First-principles data

formula & space group & functional & remark & result \\
\hline
FeF$_{3}$ & Fd$\bar{3}$m & r2SCAN+U & - & m*$_{DOS}$ (electrons) 38 m0; effective density of states in the conduction band at 300 K 5.8e+21 cm^-3; E(next same-spin CB) − E(lowest CB) 0.00 eV; effective mass of a hole (m*$_{h}$) 3.6 m0; m$_{h}$* (DOS) 3.8 m0; N$_{v}$ at 300 K 1.9e+20 cm^-3 \\
C$_{11}$H$_{8}$Br$_{3}$HgN$_{3}$O & C2/m & r2SCAN+rVV10 & - & number of electrons in occupied 2p states per N atom 3.4; occupied N 2p band center relative to the valence band maximum -5.09 eV; number of electrons in occupied 1s states per H atom 0.6; occupied H 1s band center relative to the valence band maximum -6.25 eV; number of electrons in occupied 4p states per Br atom 5.4; occupied Br 4p band center relative to the valence band maximum -2.39 eV \\
LaNi$_{3}$Zn$_{9}$ & C2/m & DFT-r2SCAN & - & density of states at the Fermi level 0.46 per eV per atom \\
La$_{2}$ZrPt$_{3}$Ge$_{4}$ & P$\bar{4}$m2 & DFT-r2SCAN & - & closest Pt–Ge contact distance 2.51 angstrom; closest Zr–Ge contact distance 2.71 angstrom; closest La–Pt contact distance 3.31 angstrom \\
C$_{6}$H$_{6}$Cl$_{2}$KNO$_{3}$S & P2$_{1}$/c & r2SCAN+rVV10 shifted to the HSE06 gap & - & principal refractive index at 589 nm (axis nearly normal to the ab plane) 1.70; n$_{b}$(589 nm) 1.75; index of refraction at 9° to the a-axis for a wavelength of 589 nm 1.88 \\
Cu$_{3}$Au$_{4}$Zn$_{2}$ & C2/m & DFT-r2SCAN & - & volume 15 Å3/atom \\
β-MoSi$_{2}$ & - & DFT-r2SCAN & - & number of electrons in occupied 4d states per Mo atom 5.7; occupied Mo 4d band center relative to the valence band maximum -3.57 eV; number of electrons in occupied 3p states per Si atom 2.6; occupied Si 3p band center relative to the valence band maximum -5.47 eV \\
Pr$_{2}$(HPO$_{3}$)$_{3}$·H$_{2}$O & P2$_{1}$/c & DFT-r2SCAN & 4f levels left out & band-gap shift per unit pressure 27.2 meV/GPa; calculated V(dE_g/dV) -1.39 eV; calculated volume deformation potential of the minimum direct band gap -1.41 eV; B 51.2 GPa \\
MgPd$_{2}$P & Pnma & DFT-r2SCAN & - & density of states at the Fermi level 0.26 per eV per atom \\
PdPtAg$_{14}$ & Amm2 & DFT-r2SCAN & - & density of states at the Fermi level with spin-orbit coupling 0.30 per eV per atom \\
SnSeS & P6$_{3}$mc & r2SCAN+rVV10 & - & E(VB) − E(VB−1) 0.00 eV \\
YAg$_{3}$Ni$_{4}$O$_{12}$ & Im$\bar{3}$ & r2SCAN+U & - & R(450 nm) 32 %; R(550 nm) 30 %; R(633 nm) 28 %; R(650 nm) 28 % \\
C$_{8}$H$_{20}$N$_{6}$O$_{4}$S$_{2}$ & P$\bar{1}$ & r2SCAN+rVV10 shifted to the HSE06 gap & - & direct absorption onset at α = 1 μm⁻¹ 4.35 eV; calculated excess of the optical onset over the energy gap 0.11 eV; direct absorption onset at α = 10 μm⁻¹ 6.21 eV; linear absorption coefficient (direct transitions, 589 nm) 0.00 per μm; ideal solar cell efficiency η (thickness L = 0.5 μm, direct absorption) 0.0 % \\
Ti$_{2}$W$_{2}$Rh & I4/mmm & DFT-r2SCAN & - & number of electrons in occupied 3d states per Ti atom 2.8; normalized first moment of the occupied Ti 3d projected density of states about E$_{F}$ -2.21 eV; number of electrons in occupied 5d states per W atom 5.0; normalized first moment of the occupied W 5d projected density of states about E$_{F}$ -2.49 eV; number of electrons in occupied 4d states per Rh atom 8.3; normalized first moment of the occupied Rh 4d projected density of states about E$_{F}$ -3.38 eV \\
Ba$_{5}$Cd$_{2}$As$_{4}$O$_{2}$ & C2/m & r2SCAN+rVV10 & - & zz component of the Cd electric-field-gradient tensor in its principal axis system 2.21 ×10²¹ V/m²; (V$_{xx}$ − V$_{yy}$)/V$_{zz}$ at the Cd site 0.95; zz component of the O electric-field-gradient tensor in its principal axis system 1.17 ×10²¹ V/m²; (V$_{xx}$ − V$_{yy}$)/V$_{zz}$ at the O site 0.40; magnitude of e²qQ/h at the O site 0.726 MHz; highest O NQR frequency 0.212 MHz \\
Ni$_{2}$RuZnC & P4/mmm & DFT-r2SCAN & - & E$_{f}$ 0.0 eV/atom \\